First-principles data

formula, symmetry, system, method, remark, result
"amorphous Si3N4 (F: 4.3 nm⁻², NH: 4.3 nm⁻²)", -, "surface N atom (bonded to N and 2 Si; 3.3 Å below the adsorbate-free surface's top heavy atom) beside adsorbed atomic O, θ = 0.86 nm⁻²", r2SCAN+rVV10, "one small patch, and a learned potential made the glass; the surface is metastable, as it has a lower form; a bond of the surface opens", bond length N-N 1.45 Å; shortest bond length N-Si 1.73 Å; longest bond length N-Si 1.76 Å
hydroxylated m-HfO2(-111) (2.3 terminal OH and 2.3 μ-OH per nm²), -, "band of the symmetric Mo-O stretch of O bonded to Hf and Mo (one mode per cell) at the reacting site after the step O-H* + O-MoO2Cl* → (O)2MoO2* + HCl (earlier: MoO2Cl2 binds at O-H and loses Cl as HCl), computational cell 1.3 nm² in area", PBEsol, "not checked against measurements; other bonds also changed, which the equation doesn't show; the product may have lower forms", "infrared intensity (per cell, field normal to the surface) 110 km/mol"
reaction in which gaseous InCl3 and Al(N(CH3)2)3 swap ligands to produce gaseous In(N(CH3)2)Cl2 and Al(N(CH3)2)2Cl, -, -, collision-limit rate theory on PBE0-D3(BJ)//ωB97X-D3(BJ), "not checked against measurements; no saddle was found, and the real rate may be far lower; the pair may be trapped as a complex", "log10 of an upper bound on the rate constant in cm³ molecule⁻¹ s⁻¹ (100 °C, high-pressure limit) -9.7; log10 of an upper bound on the rate constant in cm³ molecule⁻¹ s⁻¹ (200 °C, high-pressure limit) -9.7; log10 of an upper bound on the rate constant in cm³ molecule⁻¹ s⁻¹ (300 °C, high-pressure limit) -9.6; log10 of an upper bound on the rate constant in cm³ molecule⁻¹ s⁻¹ (400 °C, high-pressure limit) -9.6"
amorphous oxide with a metal composition of In:Ga:Zn = 3:1:1, -, "O atom (bonded to 3 In and 1 Zn at 1.97 to 2.34 Å), no defects, quench #6", LAK on r2SCAN geometries, such values missed their lab check; a learned potential made the glass, quadrupole coupling C_Q of ¹⁷O -1.22 MHz
h-BN, -, "defect pair of C on the N site and Si on the B site, at the measured lattice, charge +1, spin 1/2, about Cs symmetry, nucleus: N with 2 B at 1.44 to 1.45 Å and 1 Si at 1.67 Å, 2.76 Å from the atom with the most spin, mean of 2 alike", HSE06, -, principal ¹⁴N hyperfine value (smallest in size) 0.81 MHz; principal ¹⁴N hyperfine value (middle in size) 0.86 MHz; principal ¹⁴N hyperfine value (largest in size) 4.10 MHz; core-polarization part of the isotropic ¹⁴N hyperfine coupling -0.90 MHz
H-covered 4H-SiC(000-1) face (H:C = 1:1 in the top layer) after 6.1 H per nm² are replaced by I, -, "periodic surface cell, 0.98 nm² in area", rev-vdW-DF2//r2SCAN+rVV10, on the hexagonally stacked one of this polytype's two terraces; r2SCAN+rVV10 missed its lab check on level shifts, shift of the vacuum level from the unmodified surface (against the potential deep in the slab) 1.18 eV
non-crystalline Al2O3 bearing 7.2 fluorine atoms per nm², -, "etch step HCl(g) → Cl (on 1 Al) + H (on 1 O), with the surface's O-Al and O-Al parted (HCl splitting its H-Cl bond, starting over Al and O), simulation box with 1.11 nm² in-plane area", rev-vdW-DF2//r2SCAN+rVV10, "not checked against measurements; one patch of a glass that a learned potential made; other bonds change too; the surface is metastable, as it has a lower form", "energy of the same dissociation (from the separated reactants to its lowest product found, which may be bonded otherwise than in the equation) -1.36 eV"
ordered Ga0.5Al0.5Sb, "P-4m2, tetragonal", "Be on the Ga site, ordered phase of the alloy, optimal growth conditions for incorporation, chemical potentials of 0 eV (Be) and -0.41 eV (Ga) relative to their elemental references", r2SCAN+rVV10 with HSE06 band edges, not checked against measurements, formation energy with Fermi level at valence band top (charge -1) 0.68 eV; formation energy with Fermi level in mid gap 0.13 eV
rutile TiO2, "P42/mnm, tetragonal", "Tc on the Ti site, charge +3, atom: O with 1 Tc at 1.80 Å and 2 Ti at 2.14 Å, 1.8 Å from the defect", PBEsol ΔSCF on r2SCAN geometries, such values missed their lab check, core-level O 1s binding-energy shift (relative to the perfect crystal) 0.67 eV
isolated Rh adatom on Ag(100), -, -, transition-state theory on PBEsol with r2SCAN+rVV10's prefactor, the same calculation in r2SCAN+rVV10 missed its lab check on barriers, rate per path of hopping in the easiest direction (25 °C) 6.2e-07 s⁻¹; rate per path of hopping in the easiest direction (100 °C) 0.0036 s⁻¹; rate per path of hopping in the easiest direction (250 °C) 69 s⁻¹; rate per path of hopping in the easiest direction (400 °C) 16000 s⁻¹
GaN, -, "defect pair of S on the N site and a Ga vacancy defect, charge -1, spin 1/2, about C1 symmetry, nucleus: Ga with 4 N at 1.92 to 1.95 Å, 1.94 Å from the atom with the most spin", HSE06, the isotropic part lacks core polarization, principal ⁶⁹Ga hyperfine value (smallest in size) -90.1 MHz; principal ⁶⁹Ga hyperfine value (middle in size) -98.2 MHz; principal ⁶⁹Ga hyperfine value (largest in size) -102 MHz
bare Pt(111), -, "surface Pt atom (bonded to 9 Pt, and to Br of the adsorbate; level with the adsorbate-free surface's top heavy atom; one of 3 alike) beside reacted HBr (split into Br (on Pt) and H (on Pt)), coverage 0.94 per nm²", r2SCAN on r2SCAN+rVV10 geometries, other products may be lower, "Bader charge of Pt (ground state) 0.00 e; Bader charge of Pt (with the core hole, counting its charge) 0.06 e"
substitutional W on Al sites at the Al3Sc(111)/O-terminated α-quartz SiO2(0001) coincidence interface, -, "on the most open Al position, 1 solute per 0.87 nm², 3:4 surface-cell ratio, 30° in-plane rotation, SiO2 under 1.7% and 1.7% strain", r²SCAN, "not checked against measurements; an idealized interface, with no sites tried inside the SiO2; the partner has distorted; a lower structure may exist", segregation energy from a substitutional site in bulk Al3Sc (negative if bound) 0.43 eV
CuAu-I ordered In0.5Ga0.5As, -, "defect pair of Te on the As site and Zn on the Ga site, alloy with ordered site occupancies, energetically preferred defect structure taken separately for each charge", DD-r2SCAN, not checked against measurements, "relaxation volume (charge 0) 12.0 Å³; slope of the formation energy with tensile biaxial strain in the (001) plane (charge 0) -59 meV/%; slope of the formation energy with tensile strain under uniaxial stress along [100] of the tetragonal cell (charge 0, minimum over orientations) -35 meV/%; slope of the formation energy with tensile strain under uniaxial stress along [100] of the tetragonal cell (charge 0, maximum over orientations) -23 meV/%"
Si-C bond breaking by aqueous F⁻/NH4⁺ etchant in the Si(OSiH3)2(OH)-CH3 cluster model of low-k carbon-doped oxide, -, "3 extra explicit H2O, [preassociated etchant] = 1 M, direct route, no adduct", ωB97M-V/C-PCM//B3LYP-D4, this method missed its lab check, "Gibbs energy of the reactant complex relative to the separated reactants (25 °C) 20.4 kJ/mol; Gibbs energy of the transition state relative to the separated reactants (Si-F forms, Si-C breaks and H transfer, 25 °C) 181.5 kJ/mol; Gibbs energy of the product complex relative to the separated reactants (25 °C) -61.5 kJ/mol"
"aqueous cleavage of the Sn-O bond of Sn(OH)3-OZn(OH)(H2O)2 (a cluster model of an oxide of In, Ga, Zn or Sn, such as IGZO or ITO) by acid hydrolysis with H3O⁺", -, "microsolvated by 3 additional H2O, c(etchant) = 1 mol/L, bond hydrolysis", PBE0-D3(BJ)/SMD//B3LYP-D4, "this method missed its lab check; the change with temperature is unreliable; the metal has fewer neighbors than in many solids, so may react far more easily than its film; the metal may hold too few waters; ωB97M-V's barriers on metals are below measured ones; forms with a further bridge, which can be much lower, were left out", "log10 of the Eyring rate per bond in s⁻¹ (80 °C, 1 mol/L of etchant) 6.1; log10 of the Eyring rate per bond in s⁻¹ (160 °C, 1 mol/L of etchant) 7.2"
regular aluminum–oxygen bond near the interface of amorphous Al2O3 on SnO(001), -, "1.5 Å into the amorphous Al2O3 from interface 1, total charge 0, reaction: Al-O + H2 → Al-H + H-O", r2SCAN+rVV10, "one path at one site in one model; only H's modes are counted, with one too many at the saddle; not checked against measurements", zero-point correction to the forward barrier (with hydrogen) -0.002 eV; zero-point correction to the forward barrier (with deuterium) -0.001 eV; zero-point correction to the reverse barrier (with hydrogen) -0.130 eV; zero-point correction to the reverse barrier (with deuterium) -0.092 eV; zero-point correction to the reaction energy (with hydrogen) 0.129 eV; zero-point correction to the reaction energy (with deuterium) 0.091 eV
Zn2SnO4 (P4122) doped to 3.1×10²¹ cm⁻³ with Mo on the Sn sublattice (25% of sites), -, "neutral dopants in a periodic supercell, undoped r2SCAN lattice parameters, without SOC", LAK on r2SCAN geometries, not checked against measurements; other states lie between the host-like edges, calculated change in the band gap on doping (between the host-like band edges) 0.296 eV
amorphous In-Ga-O with In:Ga = 1:2, -, "In atom (bonded to 6 O at 2.09 to 2.58 Å), no defects, quench #4", r2SCAN with semicore states, "such values missed their lab check, which had only other elements; a learned potential made the glass", quadrupole coupling C_Q of ¹¹⁵In 320 MHz
θ-CuAl2 (112)[1-10] symmetric tilt grain boundary with W replacing Al, -, solute coverage 1.21 atoms/nm², RPBE, not checked against measurements; may include another fault beside the boundary; a lower structure may exist, segregation energy from the same sort of site in bulk CuAl2 (negative if bound) (most stable site) -0.61 eV
amorphous In-Zn-O with In:Zn = 1:2, -, "O atom (bonded to 2 In and 2 Zn; 2.46 Å from the defect) at an O vacancy holding two H (charge 0; as two H on metals; the missing O was bonded to 2 In and 2 Zn; nearest metals In at 2.1 Å, Zn at 2.2 Å, Zn at 2.4 Å, In at 2.8 Å and Zn at 3.0 Å)", LAK on r2SCAN geometries, "such values missed their lab check; a learned potential made the glass; includes a lasting rearrangement of the glass; the sign means little, as η is near 1", quadrupole coupling C_Q of ¹⁷O -1.02 MHz
diamond cubic Si, Fd-3m, "Au on Si's site next to interstitial vanadium (V, which isn't a vacancy), net spin 2 μB at charge 0 and 3 μB at charge -1", HSE06, "from an extrapolated curve; such barriers missed their lab check, and real ones can be far lower", classical capture barrier from the configuration-coordinate curves (electron capture at charge 0) 0.19 eV
ordered Hf0.5Zr0.5O2, "Pc, monoclinic", "defect pair of Al on the Zr site and Si on the Hf site, polar orthorhombic phase, Hf and Zr in alternate (001) planes, charge 0, spin 1/2, about C1 symmetry, nucleus: Al with 6 O at 1.91 to 2.12 Å, part of the defect, 4.34 Å from the atom with the most spin", HSE06, "a lower, rearranged state exists; the isotropic part lacks core polarization", principal ²⁷Al hyperfine value (smallest in size) 0.24 MHz; principal ²⁷Al hyperfine value (middle in size) -0.41 MHz; principal ²⁷Al hyperfine value (largest in size) -0.42 MHz
short-circuited TiN(111)/Hf0.5Zr0.5O2(001)/TiN(111) capacitor with a polar Pca2_1 film and Ti-terminated electrodes, -, "8 cation planes thick, ordered alloy, rock-salt TiN strained to fit the film, abrupt single-domain model, polarization counted from cubic fluorite, polarized from bottom to top, with one O vacancy between cation planes 2 and 3 from the bottom, on a site that is fourfold in the bulk, one per 79 Å², neutral cell", PBEsol with a finer k-mesh on r2SCAN+rVV10 geometries, not checked against measurements; the film became distorted at an interface, "vacancy formation energy (relative to O2 at 0 K, uncorrected) 6.09 eV"